DFT results

reaction Rh(C2H4)2(acac)(g) + 9/2 CH3CH(CH3)OH(g) → Rh(s) + Hacac(g) + 9/2 CH3C(CH3)O(g) + 4 CH4(g), Hacac: acetylacetone (enol), acac: acetylacetonate; rev-vdW-DF2 (remark: this method missed its lab check, putting depositions too far uphill); electronic energy change of the reaction, ΔE -1.49 eV; thermodynamic driving force as ΔG of reaction at 200 °C, each gas at 1 bar -5.12 eV; thermodynamic driving force as ΔG of reaction at 300 °C, each gas at 1 bar -5.76 eV; thermodynamic driving force as ΔG of reaction at 400 °C, each gas at 1 bar -6.41 eV
Sn₂Ga₃Ni₅ (Cmcm), geometry optimized at the r²SCAN level, axis convention a < c < b; HSE06 + Boltzmann transport with a constant mean free path (remark: the same calculation in r2SCAN missed its lab check; so anisotropic that a polycrystal's value can lie far from the mean); effective carrier density derived from the magnitude of the averaged Hall coefficient at 295 K 6.20 ×10²² cm⁻³; Hall mobility at 295 K divided by the mean free path in nm 0.803 cm²/(V s)
low-density a-InGaZnO₄ model with ρ = 5.53 g·cm⁻³, H atom (neighbours Zn at 1.61 Å (which has 3 O), Zn at 1.71 Å (4 O); nearest O at 2.34 and 2.73 Å) at interstitial H (charge -1; as H on metal; nearest metals Zn at 1.6 Å, Zn at 1.7 Å, Zn at 2.9 Å, Zn at 3.1 Å and In at 3.3 Å); r²SCAN (remark: such values missed their lab check, which had only other elements; a learned potential made the glass; usually not the lowest form at this charge); NQCC C_Q for ²H 0.064 MHz; ηQ 0.55
MgO (Fm3̄m), fully relaxed (001)[110] shear deformation; r²SCAN; small-strain shear modulus 159 GPa
N on O's site in amorphous In-Ga oxide (In:Ga = 3:1), mean over sites; DD-PBE0 (remark: a learned potential made the glass; not checked against measurements, and a related check on crystals missed); energy of reaction of ½N₂ with the oxygen vacancy of charge +2 to give a filled site of charge -1 (Fermi level at the bottom of the conduction band, negative if energetically favourable) 0.28 eV
TaSi2 (P6222), Zr on Ta's site at the stacking fault on (0001), with a shift of 1/6[2-1-10]; PBEsol on r2SCAN geometries (remark: not checked against measurements); ΔE_seg (site adjacent to the fault plane, nearest position, negative = segregation favored) -0.009 eV
a-SiO₂ (4.1 OH/nm²), reaction O-H* + HfCl4 → O-HfCl3* + HCl at a full inhibitor layer of tris(dimethylamino)(methyl)silane (bound by SiMe(NMe2)3 + H* → SiC5H15N2* + C2H7N; 1.4 per nm²), slab cell with a surface area of 1.45 nm²; optB88-vdW//r2SCAN+rVV10 (remark: not checked against measurements; one patch of a glass that a learned potential made; the slab has a lower form); ΔE‡ relative to the separated reactants -0.20 eV; activation barrier relative to the adsorbed state 0.70 eV; transition-state destabilization by the inhibitor (positive if raised), inhibited minus uninhibited surface at their respective best sites 0.50 eV; ΔE_rxn (separated reactants → adsorbed products) -0.22 eV; reaction energy to the fully separated products, referenced to the separated reactants 0.09 eV
cubic GaAs, As monovacancy paired with Si replacing Ga (V_As–Si_Ga), total magnetic moment 0 μB for q = 0 and 1 μB for q = -1; r2SCAN + one-dimensional multiphonon theory with HSE06 coupling (remark: the same atoms are lower as another defect; one vibration describes it poorly; such values missed their lab check badly, and real capture can be far faster); direct multiphonon electron capture cross-section at room temperature, charge state 0 1.1e-16 cm²
breaking of the Si-N bond by HF₂⁻(aq) in SiN_x modeled as the cluster Si(NH₂)₂(OH)-NHSiH₃, associative pathway, 3 additional explicit waters, etchant concentration 1 mol/L; DLPNO-CCSD(T)/CBS//B3LYP-D4 plus ωB97M-V/SMD solvation (remark: this method missed its lab check; probably overstates the barrier, as another protonated group would leave first; ωB97M-V's Si-N barriers are far below those from measured etch rates); Gibbs free energy barrier at 25 °C (largest rise from the reactants or any preceding minimum) 87.6 kJ/mol; lg(k/s⁻¹) per bond from Eyring theory at 25 °C and c(etchant) = 1 mol/L -2.6
wurtzite CdS (P63mc), Ge on Cd's site; HSE; nearest-neighbour Ge–S distance, charge state +2 2.25 Å; off-center displacement of Ge (charge state +2) 0.01 Å
SiF₃I* → SiF₂I* + F* on the Si/Ti-terminated C54-TiSi₂(131) surface (lattice parameters a < b < c); rev-vdW-DF2 (remark: DFT didn't follow the whole path); TS Si···F distance (bond cleavage) 1.67 Å; imaginary frequency of the transition state (magnitude, rigid slab) 141 1/cm; transition-state net Bader charge of the adsorbate -0.29 e; ZPE correction to the forward barrier -0.02 eV
bare RuAl(110), Cl atom (bonded to S, and to Ru of the surface) of intact adsorbed SOCl2, coverage 1.00 per nm²; PBEsol ΔSCF on r2SCAN+rVV10 geometries (remark: not checked against measurements; partly dissociated, with a bond stretched by over 18%; at best metastable, as a reacted form is lower); ΔEB(Cl 2p3/2) relative to S-bonded Cl in SOCl₂ gas with the surface's pre-adsorption work function added -3.49 eV
amorphous multicomponent oxide with In, Ga and Zn cations in a mole ratio of 1:3:2, Zn atom (neighbours O at 1.91, 2.00 and 2.04 Å; nearest metal In at 3.05 Å; 1.99 Å from the defect) at an O vacancy (charge +1; the missing O was bonded to 1 In and 2 Zn; nearest metals In at 2.0 Å, Zn at 2.0 Å, Zn at 2.5 Å, In at 3.4 Å and In at 3.4 Å); r²SCAN (remark: not checked against measurements; a learned potential made the glass; the isotropic part lacks core polarization; this form is never the stable one in HSE06); ⁶⁷Zn Fermi contact coupling constant 141 MHz; ⁶⁷Zn hyperfine tensor eigenvalue closest to zero 135 MHz; principal value of A(⁶⁷Zn) with the second-largest magnitude 136 MHz; principal ⁶⁷Zn HFCC (largest in magnitude) 153 MHz
hydroxylated alpha-phase Al₂O₃ (0001) with 15.3 × 10¹⁴ bridging OH groups per cm², N atom (in C4H12NSi; bonded to 2 C and Si; accepting an H bond from O) of the adsorbed product of the step O-H* + SiH2(NEt2)2 → O-SiH2(NEt2)* + HNEt2, surface coverage 0.73 nm⁻²; r2SCAN on r2SCAN+rVV10 geometries (remark: the product may have lower forms); ground-state partial charge on N from Bader analysis -1.54 e; Bader charge of N with the core hole (hole charge included) -1.34 e; Bader electrons gained by the adsorbate upon core-hole creation (overestimates the charge transfer) 0.14
Ir (Fm3̄m), free-standing (111) slab, 1.11 nm thick,, 5 atomic planes, ordered array of 7.8 O adatoms per nm² on the upper surface, at 300 K, current flow in the [12̄1] direction; r²SCAN (remark: not checked against measurements); ballistic conductance per unit width 22.0 G₀/nm; conductance per unit cross-section in the ballistic limit 1.53 ×10¹⁵ S/m²; ratio of ballistic conductance per cross-sectional area to that of the bulk 0.770; bulk-normalized conductivity (CRTA, same τ as bulk) 0.547
H-terminated Si(001)-(2×1) except at the reaction site, reaction Si2H5* + H* → SiH2* + SiH4(g) (elimination from an adsorbed fragment; the group's SiH3 leaves with the other site's H, and its Si atom bonds to that site) at the two atoms of one dimer (Si-Si2H5 and Si-H), lateral cell area of 2.36 nm²; r2SCAN+rVV10 (remark: not checked against measurements); energy barrier 2.59 eV; ΔE‡_rev (adsorbed products) 1.47 eV
O atom elimination from TaO₂Cl upon gas-phase electron capture to leave the TaOCl⁻ anion; PBE0-D3(BJ)//ωB97X-D3(BJ) (remark: not checked against measurements); 0 K thermochemical limit for the reaction 5.05 eV
alpha-GeTe (R3m, #160), erbium incorporated on the germanium sublattice, μ$_{i}$ = μ$_{i}$(pure element) for every species; r2SCAN+rVV10 with HSE06 band edges (remark: the guest's 4f shell is frozen; not checked against measurements); defect formation energy at mid-gap -2.90 eV; favored charge state for the Fermi level at the gap center 1 e
gas-phase dissociative ionization e⁻ + MeSH → CH2SH + H⁺ + 2 e⁻, parent molecule: methanethiol; ωB97M-V//ωB97X-D3(BJ) (remark: not checked against measurements); 0 K thermochemical limit for the reaction 17.46 eV
β-Si3N4(0001) with 6.0 NH2 and 6.0 NH per nm², band of the antisymmetric C-H stretch of CH3 bonded to N (the higher in wavenumber of 2 such; 3 modes per cell) at the reacting site after the step N-H* + Hf(NMe2)4 → N-Hf(NMe2)3* + HNMe2, 1.5 nm² cell; r2SCAN+rVV10 (remark: such values missed their lab check in r2SCAN+rVV10; the product may have lower forms); ω_harm (lowest mode of the band) 3059 1/cm; harmonic wavenumber of the highest mode in the band 3076 1/cm
O atom elimination from AsOF upon gas-phase electron capture to leave the AsF⁻ anion; B2GP-PLYP-D3(BJ)//ωB97X-D3(BJ) (remark: not checked against measurements); 0 K thermochemical limit for the reaction 4.57 eV
amorphous HfO2 with 6.7 OH per nm², reaction [C4H9S]* + Ru(tmm)(CO)3 → [C4H9S]Ru(tmm)(CO)2* + CO (Ru(tmm)(CO)3 = tricarbonyl(trimethylenemethane)ruthenium) at a full inhibitor layer of butanethiol (bound by BuSH + OH* → C4H9S* + H2O; 3.3 per nm²), 1.19 nm² cell; r2SCAN+rVV10 (remark: not checked against measurements; an unconfirmed saddle; one patch of a glass that a learned potential made); ΔE‡ relative to the separated reactants 1.00 eV; activation barrier relative to the adsorbed state 1.70 eV
a parallel bilayer of WS2 with its upper layer shifted 1/6 of the cell's long diagonal from AbA AbA stacking, at -1% biaxial strain, sites lettered from the bottom, anions in capitals, AbA BcB is at 1/3; r2SCAN+rVV10 (remark: not checked against measurements); total energy minus that of the AbA BcB stacking sequence 39.71 meV per unit cell; interlayer distance between facing atomic planes 3.476 Å; potential step ΔV (upper minus lower vacuum) -8.3 mV
RuSi (Pm3̄m), Ge replacing Ru (Ge_Ru); LAK + defect scattering theory (remark: not checked against measurements); residual resistivity increase per at.% of defects, dilute limit 6.83 μΩ cm per at.%